Computed values

DFT (r2SCAN) run on Ti3InGa2 (P4/mmm) finished: real part of the dielectric function at 633 nm = 3.0, imaginary relative permittivity (2nk) at 633 nm = 17
DFT (r2SCAN) run on K2TaTe3O12 (R-3m) finished: real part of the dielectric function at 633 nm = 2.3, imaginary relative permittivity (2nk) at 633 nm = 0.70
DFT (r2SCAN) run on Ac3AgHg2 (Cmmm) finished: real part of the dielectric function at 633 nm = -7.6, imaginary relative permittivity (2nk) at 633 nm = 22
r2SCAN+rVV10 run on AuGaTe2 (Ibam) finished: real part of the dielectric function at 633 nm = 15, imaginary relative permittivity (2nk) at 633 nm = 5.3
r2SCAN+rVV10 run on SrGa2Sb2 (R-3m) finished: real part of the dielectric function at 633 nm = 20, imaginary relative permittivity (2nk) at 633 nm = 10
DFT (r2SCAN) run on CoNiZn2 (P4/mmm) finished: real part of the dielectric function at 633 nm = -4.3, imaginary relative permittivity (2nk) at 633 nm = 19
DFT (r2SCAN) run on LaPdPtIn (R3m) finished: real part of the dielectric function at 633 nm = -1.3, imaginary relative permittivity (2nk) at 633 nm = 8.6
DFT (r2SCAN) run on Y2AuSi (Amm2) finished: real part of the dielectric function at 633 nm = 3.4, imaginary relative permittivity (2nk) at 633 nm = 20
DFT (r2SCAN) run on CaRhAl4Si2 (P4/mmm) finished: real part of the dielectric function at 633 nm = 6.4, imaginary relative permittivity (2nk) at 633 nm = 23
DFT (r2SCAN) run on LaCuAs (P6_3/mmc) finished: real part of the dielectric function at 633 nm = 5.7, imaginary relative permittivity (2nk) at 633 nm = 18
DFT (r2SCAN) run on Ca6RhAg2 (P-62m) finished: real part of the dielectric function at 633 nm = -7.8, imaginary relative permittivity (2nk) at 633 nm = 10
DFT (r2SCAN) run on Sr2Pd2Ag3 (C2/m) finished: real part of the dielectric function at 633 nm = -3.5, imaginary relative permittivity (2nk) at 633 nm = 11
DFT (r2SCAN) run on CaIr2Ga2 (I4/mmm) finished: real part of the dielectric function at 633 nm = 0.25, imaginary relative permittivity (2nk) at 633 nm = 28
r2SCAN+rVV10 run on Sn5SbTe4 (I4/mmm) finished: real part of the dielectric function at 633 nm = -29, imaginary relative permittivity (2nk) at 633 nm = 36
DFT (r2SCAN) run on La3Ni2Ir7 (R-3m) finished: real part of the dielectric function at 633 nm = -9.7, imaginary relative permittivity (2nk) at 633 nm = 33
DFT (r2SCAN) run on Ca2MgAu2Ga3 (Cm) finished: real part of the dielectric function at 633 nm = -2.2, imaginary relative permittivity (2nk) at 633 nm = 20
DFT (r2SCAN) run on CuSbS (Pmn2_1) finished: real part of the dielectric function at 633 nm = 0.19, imaginary relative permittivity (2nk) at 633 nm = 17
DFT (r2SCAN) run on LaRhSn (Pnma) finished: real part of the dielectric function at 633 nm = 2.6, imaginary relative permittivity (2nk) at 633 nm = 15
DFT (r2SCAN) run on YZn10Ga2 (Fmmm) finished: real part of the dielectric function at 633 nm = -11, imaginary relative permittivity (2nk) at 633 nm = 45
DFT (r2SCAN) run on Hf2GaSb3 (P-4m2) finished: real part of the dielectric function at 633 nm = 9.9, imaginary relative permittivity (2nk) at 633 nm = 15
DFT (r2SCAN) run on YAgIn (Pnma) finished: real part of the dielectric function at 633 nm = -3.2, imaginary relative permittivity (2nk) at 633 nm = 10
DFT (r2SCAN) run on Sc8AsTe4Se3 (R-3m) finished: real part of the dielectric function at 633 nm = 0.20, imaginary relative permittivity (2nk) at 633 nm = 6.5
DFT (r2SCAN) run on Sr5Ag4Zn (P4/mmm) finished: real part of the dielectric function at 633 nm = -1.1, imaginary relative permittivity (2nk) at 633 nm = 7.5
DFT (r2SCAN) run on PdAu5Zn6 (Cmmm) finished: real part of the dielectric function at 633 nm = -14, imaginary relative permittivity (2nk) at 633 nm = 4.2
DFT (r2SCAN) run on La2MgPd4Sb3 (P-4m2) finished: real part of the dielectric function at 633 nm = 3.5, imaginary relative permittivity (2nk) at 633 nm = 13
DFT (r2SCAN) run on CaMg7Ag5 (Imm2) finished: real part of the dielectric function at 633 nm = -18, imaginary relative permittivity (2nk) at 633 nm = 6.6
DFT (r2SCAN) run on HoHg2 (P6/mmm) finished: real part of the dielectric function at 633 nm = -4.2, imaginary relative permittivity (2nk) at 633 nm = 18
DFT (r2SCAN) run on CuTa4Te4Se4 (F-43m) finished: real part of the dielectric function at 633 nm = 7.3, imaginary relative permittivity (2nk) at 633 nm = 6.9
DFT (r2SCAN) run on Hf3PtAu2Zn3 (P-62m) finished: real part of the dielectric function at 633 nm = 6.2, imaginary relative permittivity (2nk) at 633 nm = 25
r2SCAN+rVV10 run on NiCoTe4 (P2/m) finished: real part of the dielectric function at 633 nm = -3.8, imaginary relative permittivity (2nk) at 633 nm = 24
DFT (r2SCAN) run on AgGaSn (P4/nmm) finished: real part of the dielectric function at 633 nm = -28, imaginary relative permittivity (2nk) at 633 nm = 23
DFT (r2SCAN) run on RbZn2F6 (P-31m) finished: real part of the dielectric function at 633 nm = 2.0, imaginary relative permittivity (2nk) at 633 nm = 1.4